Within B2GP-PLYP-D3(BJ)//ωB97X-D3(BJ), the gas-phase dissociative ionization e⁻ + IrMeCl → IrMe + Cl⁺ + 2 e⁻ (remark: not checked against measurements; a ground state's spin is unsure) is found to have a thermodynamic threshold (T = 0 K) of 16.17 eV. the reaction CoCl2(NH3)(g) + e⁻ → CoCl(NH3)(g) + Cl⁻(g) was studied in PBE0-D3(BJ)//ωB97X-D3(BJ) (remark: not checked against measurements), where its thermodynamic threshold (T = 0 K) equals 0.18 eV.